Simulation summary

At the DFT-PBEsol level, a film, in (001) orientation, of Ba3Ag2Sn2 (thickness ≈ 8 Å, indices referred to the ordered cell, Si substituted for the outermost Sn) shows an average nearest-neighbor distance ⟨dNN⟩ of 2.811 Å, a thickness between the outermost atoms of 5.631 Å and a nearest-neighbour distance from a substitution site to the rest of the slab of 2.386 Å. At the DFT-PBEsol level, V_{N}× (next to 2 Al, 3 In and 1 Sc) in ordered Sc0.5In0.375Al0.125N in Pm (relative to the pure elements, supercell of 32 atoms) shows a formation energy E_f of 2.1 eV. At the HISS level, a film, in (110) orientation, of BaSrIn (approximately 14 Å thick, with Na on the outermost Ba sites) shows a calculated band-gap energy of 0.0 eV. According to r2SCAN+D3(BJ), a sheet of GeBiTe3 in P-31m (2 layers) has an energy of cleavage of 0.3 J/m².